Computed values

formula & space group & case & functional & closest gadolinium–phosphorus distance, charge state 0 [angstrom] & Δr(Gd) from the lattice site, q = 0 [angstrom] \\
\hline
InAlP$_2$ & P$\bar{4}$m2 & point defect Gd$_{\mathrm{In}}$ & DD-RSH-CAM & 2.67 & 0.02 \\